[DFT-PBEsol] RbKBrI (space group P4/mmm): bulk modulus B = 13 GPa
[PET-OMat-S (machine-learned potential)] Ti2NbSb (space group Ama2), -2.25% biaxial strain in the (001) plane: average volume per atom = 17.7 A^3/atom
[GLLB-SC] AlGaTeSSe (space group Pc), +3.38% shear strain between [100] and [010]: mh* (harmonic average over directions) = 0.559 m_0
[DFT-HSE06] Ti3NbC2N2 (space group R3m), -1.5% uniaxial strain along [11-20]: density of electronic states g(E) within roughly 0.2 eV on either side of the Fermi level = 0.283 states/eV per atom, strain energy per atom = 3.478 meV atom⁻¹, axial stress under uniaxial loading (tensile positive) = -7.666 GPa
[MACE-MPA-0 (machine-learned potential)] ZrW3CrN5 (space group R3m): frequency of the lowest Γ-point optical mode (negative values denote imaginary frequencies) = -78.27 1/cm
[PET-OMat-S (machine-learned potential)] Ba2Fe13O22 (space group Cmce): bulk modulus B = 140 GPa
[DFT-PBEsol] Hg2Mg5S7 (space group I-4m2): average volume per atom = 23.3 A^3/atom
[DFT-PBEsol] ordered Al0.75Ga0.25O (space group C2), -2% biaxial strain in the (001) plane: average volume per atom = 12.3 A^3/atom
[DFT-r2SCAN] LiVRhTl (space group F-43m): ΔEf = -0.09 eV/atom
[PBEsol+DMFT] CoPt3 (space group I4/mmm): largest lasting magnetic moment of any d shell in the paramagnetic regime = 1.485 Bohr magnetons, maximum instantaneous local moment of a d shell = 1.861 Bohr magnetons, quasiparticle mass enhancement 1/Z = 2.494
[DFT (LDA)] Ti3Nb3Ir2 (space group Pmm2): density of electronic states g(E) within roughly 0.2 eV on either side of the Fermi level = 0.857 states/eV per atom
[DFT-r2SCAN] NaLiCuF6 (space group P-31m) (remark: doubtful: it includes the strain energy of another functional's geometry): E − E(P312 ordering) = 151.8 meV atom⁻¹